Simulation summary

Crystal	Method	Remark	Sc-H bond length of the adsorbed species [Å]
Sc(cyclo[CCHCHCHCH])Cp2 adsorbed on Al/Sc-terminated Al3Sc(111)	rev-vdW-DF2	the surface itself rearranges	2.27